Simulation summary

When RuCl₄ adsorbate on RuSi(110) in the CsCl structure, terminated by both Ru and Si, carrying 4.1 preadsorbed I per nm² (lateral cell area: 0.97 nm²) is calculated with rev-vdW-DF2 (remark: this method missed its lab check on clean surfaces; the layer rearranges into a higher form than its reference, and a lower one may exist; an adsorbed state may be short-lived), the chemisorption or physisorption energy (negative if bound) is -2.89 eV and the change in adsorption energy relative to the clean surface (positive = weaker binding) is 1.46 eV.
When the reaction Al(C2H5)2(EtCp)* → Al(C2H5)2* + (EtCp)* on Al/Ru-terminated RuAl(110) is calculated with RPBE//rev-vdW-DF2 (remark: an adsorbate's ring lies on the surface, and has nearly left its metal), the Ea from the adsorbed reactant is 0.04 eV.